Simulation summary

PBEsol run on tetragonal Pt3Al in P4/mbm, no. 127, tin-on-aluminum substitution, 25% Sn (remark: doubtful: the average over energy may be far from the value at the Fermi level itself, and can even change the other way) finished: N(E) within ~0.4 eV of E_F = 0.509 states/eV per atom
PBEsol run on Ti2NbTa2C5 in Cm, no. 8, neutral titanium on the tantalum site (site 1 of 2), 30-atom cell finished: N(E) within ~0.4 eV of E_F = 0.307 states/eV per atom
PBE run on HgCr2S4 in I41/amd, no. 141 (remark: doubtful) finished: N(E) within ~0.4 eV of E_F = 0.070 states/eV per atom, spin polarization P close to the Fermi level = 36.39 %
PBEsol run on Hg2PbSn in Cmmm, no. 65 finished: N(E) within ~0.4 eV of E_F = 0.436 states/eV per atom, highest phonon frequency at q = 0 for the cell used in the calculation = 99.72 cm^-1